When CsNa₂Bi (Fm-3m) is calculated with DFT (LDA), the formation enthalpy is -0.41 eV atom⁻¹.